DFT results

Crystal	Space group	Functional	Result
SrAl2Ge2	P-3m1	r2SCAN	volume 23.1 Å³/atom
KIn4	I4/mmm	r2SCAN	resistivity times mean free path along worst axis 60.1 ×10⁻¹⁶ Ω m²
C5H6N2O4	P-1	r²SCAN+rVV10	electron mass (at 2° from a) 1.3 m_e; electron mass (at 13° from the normal to the ab plane) 16 m_e
MgIn4	C2	r2SCAN	field gradient Vzz (Mg) 0.49 ×10²¹ V/m²; field gradient's asymmetry (Mg) 0.53; quadrupole coupling size (Mg) 2.37 MHz; highest NQR line (Mg) 0.677 MHz
Zr2TiIn2	C2/m	r2SCAN	states at the Fermi level per eV per atom of its element (Zr 4d) 0.61; states at the Fermi level per eV per atom of its element (Ti 3d) 0.61; states at the Fermi level per eV per atom of its element (In 5s) 0.015; states at the Fermi level per eV per atom of its element (In 5p) 0.16
Y3InN	P63/mmc	r2SCAN	log moment slope with log volume 0.07; hydrostatic bulk modulus 71.2 GPa
Mg2TaIr3	Cmmm	r2SCAN	permittivity at 633 nm (ε1) 4.8; permittivity at 633 nm (ε2) 20
Y4SiTeSe2	P2/m	HSE06	calculated band gap with spin-orbit coupling 0.00 eV
BaAu2Ga6	P4/mmm	r2SCAN	electrons per atom (filled shells, Ba 5p) 5.9; band centre from the Fermi level (filled shells, Ba 5p) -13.60 eV; electrons per atom (filled shells, Au 5d) 9.6; band centre from the Fermi level (filled shells, Au 5d) -5.01 eV; electrons per atom (filled shells, Ga 4s) 1.3; band centre from the Fermi level (filled shells, Ga 4s) -5.62 eV
Ca2AgAu3Al4	P-4m2	r2SCAN	states at Fermi level with spin-orbit coupling 0.43 per eV per atom
Y5HfSb6	C2/m	r²SCAN+rVV10	resistivity times mean free path along worst axis 38.9 ×10⁻¹⁶ Ω m²
Y5HfZn6	Immm	r2SCAN	electrons per atom (filled shells, Y 4d) 2.5; band centre from the Fermi level (filled shells, Y 4d) -1.77 eV; electrons per atom (filled shells, Hf 5d) 3.5; band centre from the Fermi level (filled shells, Hf 5d) -1.69 eV; electrons per atom (filled shells, Zn 3d) 9.9; band centre from the Fermi level (filled shells, Zn 3d) -7.21 eV
Y2Br2Cl	C2/m	HSE06	calculated least direct gap 1.29 eV; calculated band gap with spin-orbit coupling 1.21 eV
Ba2Mg(OH)6	P21/c	r2SCAN	mean electron effective mass 0.45 m_e
Sr2Ag3GaGe4	P-4m2	r2SCAN	mean Bader basin volume (Sr) 19.2 Å³; mean Bader basin volume (Ag) 22.1 Å³; mean Bader basin volume (Ga) 18.9 Å³; mean Bader basin volume (Ge) 23.0 Å³
Y2NiRh2Si3	Amm2	r2SCAN	interband ε2 (3 eV) 8.5; interband ε2 (5 eV) 8.1
YCuAuGe2	I-4m2	r2SCAN	states at Fermi level with spin-orbit coupling 0.20 per eV per atom
ZnHfF6	Fm-3m	HSE06	calculated least direct gap 9.19 eV; calculated band gap with spin-orbit coupling 8.57 eV; calculated least direct gap with spin-orbit coupling 9.18 eV
Rb2BaPt2(CN)8	P4/mmm	r2SCAN	bulk over shear modulus 2.79; longitudinal sound speed 3.12 km/s; transverse sound speed 1.53 km/s; mean sound speed 1.72 km/s; Debye temperature 188 K; minimum lattice thermal conductivity 0.46 W/(m K)
Sc2Fe6Ge3	P-62m	r2SCAN	mean Bader charge (Sc) 1.58 e; mean Bader charge (Fe) -0.02 e; mean Bader charge (Ge) -1.02 e
Zr3Fe4Sn4	Pnma	r2SCAN	electrons per atom (filled shells, Zr 4d) 3.2; band centre from the Fermi level (filled shells, Zr 4d) -2.13 eV; electrons per atom (filled shells, Fe 3d) 6.8; band centre from the Fermi level (filled shells, Fe 3d) -2.65 eV; electrons per atom (filled shells, Sn 5s) 1.4; band centre from the Fermi level (filled shells, Sn 5s) -8.25 eV
GaNbO4	P2/c	r2SCAN	electrons per atom (filled shells, Ga 4s) 0.5; band centre from the valence band top (filled shells, Ga 4s) -5.83 eV; electrons per atom (filled shells, Ga 4p) 0.7; band centre from the valence band top (filled shells, Ga 4p) -3.83 eV; electrons per atom (filled shells, Nb 4d) 2.5; band centre from the valence band top (filled shells, Nb 4d) -3.52 eV
Y3RhPt2In2Sn	Amm2	r2SCAN	absorption of a small sphere in water (400 to 700 nm) 13 μm²/μm³; absorption of a small sphere in water (700 to 1350 nm) 7.4 μm²/μm³
RbU2O5F	P4/mmm	r²SCAN+U	electrons per atom (filled shells, O 2p) 4.6; band centre from the valence band top (filled shells, O 2p) -2.50 eV; electrons per atom (filled shells, F 2p) 5.4; band centre from the valence band top (filled shells, F 2p) -4.88 eV
LaScO2Te	Cmcm	r²SCAN + SOC	valence spin splitting 0.00 meV; valence spin splitting coefficient α 0.00 eV Å; conduction spin splitting 0.00 meV; conduction spin splitting coefficient α 0.00 eV Å
KAuF4	I4/mcm	r2SCAN	electron density of states mass 7.4 m_e; effective density of conduction states at 300 K 5e+20 per cm³; distance to the next conduction band 0.04 eV; hole mass 5.5 m_e; hole density of states mass 10 m_e; effective density of valence states at 300 K 8.2e+20 per cm³
Sr2Pt3GaSn4	P-4m2	r2SCAN	states at Fermi level with spin-orbit coupling 0.39 per eV per atom
312 MAX phase Zr3SnC2	-	r2SCAN	colour CIELAB (L*) 76; colour CIELAB (a*) 0.00; colour CIELAB (b*) 4; colour CIELAB (C*) 4
YCo2Ga5	Immm	r2SCAN	net magnetic moment 0.00 μB/atom
BaCuSbTe3	P21/m	r²SCAN+rVV10	formation energy -0.74 eV/atom
Sr2VS4	P21/m	r²SCAN+rVV10	volume 24.6 Å³/atom
MnTaO4	P-1	r²SCAN+U	bulk modulus 177 GPa